DFT results

transition-state theory on r2SCAN+rVV10 run on pristine Cu(111), reaction [C6H6N]* + Ir(MeCp)(chd) → MeCp* + [C6H6N]Ir(chd) (Ir(MeCp)(chd) = (1,3-cyclohexadiene)(methylcyclopentadienyl)iridium) at a full inhibitor layer of aniline (bound by aniline → C6H6N* + ½ H2; 5.4 per nm²), lateral cell area 1.48 nm², under 10 Pa of gas (remark: not checked against measurements; a surface atom is drawn up, over an unknown barrier; an inhibitor lifts off the surface, over an unknown barrier; from a constrained structure, not a true saddle; with estimated vibrations) finished: log10 of the frequency factor for reaction of the adsorbed molecule in s⁻¹ at 250 °C = 13.8, log10 of the rate constant from the adsorbed state in s⁻¹ at 250 °C = -22.4
transition-state theory on r2SCAN+rVV10 run on clean TiN(100), reaction Ru(cymene)(chd) → Ru(cymene)* + chd* (Ru(cymene)(chd) = (1,3-cyclohexadiene)(p-cymene)ruthenium) at a full inhibitor layer of butanethiol (bound by BuSH → C4H9S* + ½ H2; 5.6 per nm²), lateral cell area 1.78 nm², under 10 Pa of gas (remark: not checked against measurements; a structure isn't fully relaxed; a surface atom is drawn up, over an unknown barrier; from a constrained structure, not a true saddle; its electronic state is in doubt; the inhibitors move aside, over an unknown barrier; the reference layer relaxed to a lower form; the top may be a constrained point on the way into the layer; with estimated vibrations) finished: log10 of the frequency factor for reaction of the adsorbed molecule in s⁻¹ at 250 °C = 12.6, log10 of the rate constant from the adsorbed state in s⁻¹ at 250 °C = -70.4
transition-state theory on r2SCAN+rVV10 run on pristine Ru(0001), reaction Co(CO)3(NO) → Co(CO)3* + NO* at a full inhibitor layer of (dimethylamino)trimethylsilane (bound by SiMe3(NMe2) → SiC5H14N* + ½ H2; 1.9 per nm²), lateral cell area 1.57 nm², under 10 Pa of gas (remark: not checked against measurements; from a constrained structure, not a true saddle; the inhibitors move aside, over an unknown barrier; the rate leaves out the wait in a deeper state, so may be far too fast; the top may be a constrained point on the way into the layer; with estimated vibrations) finished: log10 of the frequency factor for reaction of the adsorbed molecule in s⁻¹ at 250 °C = 12.1, log10 of the rate constant from the adsorbed state in s⁻¹ at 250 °C = 5.2
transition-state theory on r2SCAN+rVV10 run on amorphous HfO2 with 6.7 OH per nm², reaction O-H* + HfCl4 → O-HfCl3* + HCl at a full inhibitor layer of trichloro(propyl)silane (bound by Si(nPr)Cl3 + H* → SiC3H7Cl2* + HCl; 2.5 per nm²), 1.19 nm² cell, gas at 10 Pa (remark: not checked against measurements; from a constrained structure, not a true saddle; one patch of a glass that a learned potential made; the true top may be higher; with estimated vibrations) finished: log10 of the frequency factor for reaction of the adsorbed molecule in s⁻¹ at 250 °C = 13.1
transition-state theory on r2SCAN+rVV10 run on Mo(110)-(2×1)-O (0.5 ML, threefold hollow sites), reaction Ru(EtCp)2 → C14H17Ru* + H* (by C-H scission, with the H going to the surface's O; Ru(EtCp)2 = bis(ethylcyclopentadienyl)ruthenium), lateral cell area 1.12 nm², under 10 Pa of gas (remark: this method missed its lab check on sticking probabilities; crowded by its periodic images; with estimated vibrations) finished: log10 of the frequency factor for reaction of the adsorbed molecule in s⁻¹ at 250 °C = 12.6, log10 of the rate constant from the adsorbed state in s⁻¹ at 250 °C = 8.1
transition-state theory on r2SCAN+rVV10 run on 2×1-reconstructed Si(100) with both atoms of each dimer terminated by one H apiece, reaction Hf(MeCp)2Me(OMe) → Hf(MeCp)2(OMe)* + Me* (opening one of the surface's Si-Si bonds; Hf(MeCp)2Me(OMe) = methoxo(methyl)bis(methylcyclopentadienyl)hafnium), lateral cell area 1.18 nm², under 10 Pa of gas (remark: this method missed its lab check on sticking probabilities; from a constrained structure, not a true saddle; with estimated vibrations) finished: log10 of the frequency factor for reaction of the adsorbed molecule in s⁻¹ at 250 °C = 11.3, log10 of the rate constant from the adsorbed state in s⁻¹ at 250 °C = -2.2
transition-state theory on r2SCAN+rVV10 run on pristine W(110), reaction MoCp2H2 → MoH(C5H5)2* + H* (MoCp2H2 = bis(cyclopentadienyl)dihydridomolybdenum) at a full inhibitor layer of butanethiol (bound by BuSH → C4H9S* + ½ H2; 6.1 per nm²), lateral cell area 1.48 nm², under 10 Pa of gas (remark: not checked against measurements; from a constrained structure, not a true saddle; other bonds change too; the inhibitors move aside, over an unknown barrier; with estimated vibrations) finished: log10 of the frequency factor for reaction of the adsorbed molecule in s⁻¹ at 250 °C = 12.2, log10 of the rate constant from the adsorbed state in s⁻¹ at 250 °C = -55.2
transition-state theory on r2SCAN+rVV10 run on non-crystalline TiO2 (OH coverage 4.1 nm⁻²) carrying the adduct of O-H* + Mo(cht)(CO)3 → O-Mo(CO)3(cht·H)*, reaction Mo(CO)3(cht·H)* + H2 → MoH(CO)3* + cht·H2, lateral cell area 1.46 nm², under 10 Pa of gas (remark: not checked against measurements; one patch of a glass that a learned potential made; with estimated vibrations) finished: log10 of the frequency factor for reaction of the adsorbed molecule in s⁻¹ at 250 °C = 11.8, log10 of the rate constant from the adsorbed state in s⁻¹ at 250 °C = 1.1
transition-state theory on r2SCAN+rVV10 run on amorphous SiO2 with 4.1 OH/nm², reaction O-[C10H23Si]* + HfCl4 → O-HfCl3* + [C10H23Si]Cl at a full inhibitor layer of (dimethylamino)dimethyl(octyl)silane (bound by SiMe2(nOct)(NMe2) + H* → SiC10H23* + C2H7N; 2.8 per nm²), less one molecule per cell,, lateral cell area 1.45 nm², under 10 Pa of gas (remark: not checked against measurements; an unconfirmed saddle; one patch of a glass that a learned potential made; the reference layer relaxed to a lower form; the slab has a lower form; with estimated vibrations) finished: log10 of the frequency factor for reaction of the adsorbed molecule in s⁻¹ at 250 °C = 13.1, log10 of the rate constant from the adsorbed state in s⁻¹ at 250 °C = -7.8
transition-state theory on r2SCAN+rVV10 run on amorphous MoO3 with an OH density of 4.1 nm⁻², as a model of native Mo oxide, reaction MoCl5 → MoCl4* + Cl* at a full inhibitor layer of (dimethylamino)trimethylsilane (bound by SiMe3(NMe2) + H* → SiC3H9* + C2H7N; 2.7 per nm²), lateral cell area 1.46 nm², under 10 Pa of gas (remark: not checked against measurements; from a constrained structure, not a true saddle; may be too low, as electrons probably enter the slab's coarsely sampled conduction band; one patch of a glass that a learned potential made; with estimated vibrations) finished: log10 of the frequency factor for reaction of the adsorbed molecule in s⁻¹ at 400 °C = 13.2, log10 of the rate constant from the adsorbed state in s⁻¹ at 400 °C = 4.8
transition-state theory on r2SCAN+rVV10 run on clean (010) surface of orthorhombic NiSi (Pnma, b < a and b < c), reaction [C6H5N]H* + Ru(EtCp)2 → [C6H5N]Ru(EtCp)* + EtCpH (Ru(EtCp)2 = bis(ethylcyclopentadienyl)ruthenium) at a full inhibitor layer of aniline (bound by aniline → C6H6N* + H*; 2.7 per nm²), less one molecule per cell,, lateral cell area 1.13 nm², under 10 Pa of gas (remark: not checked against measurements; crowded by its periodic images; from a constrained structure, not a true saddle; the slab has a lower form; with estimated vibrations) finished: log10 of the frequency factor for reaction of the adsorbed molecule in s⁻¹ at 250 °C = 13.0, log10 of the rate constant from the adsorbed state in s⁻¹ at 250 °C = -25.4
transition-state theory on r2SCAN+rVV10 run on model Ru native oxide: disordered RuO2 overlayer on Ru(0001), 3.8 OH per nm², reaction Ru(EtCp)2 → C14H17Ru* + H* (by C-H scission; Ru(EtCp)2 = bis(ethylcyclopentadienyl)ruthenium) at a full inhibitor layer of bis(dimethylamino)dimethylsilane (bound by SiMe2(NMe2)2 + H* → SiC4H12N* + C2H7N; 1.9 per nm²), less one molecule per cell,, lateral cell area 1.57 nm², under 10 Pa of gas (remark: not checked against measurements; an unconfirmed saddle; its electronic state is in doubt; one patch of a glass that a learned potential made; with estimated vibrations) finished: log10 of the frequency factor for reaction of the adsorbed molecule in s⁻¹ at 250 °C = 13.5, log10 of the rate constant from the adsorbed state in s⁻¹ at 250 °C = 3.9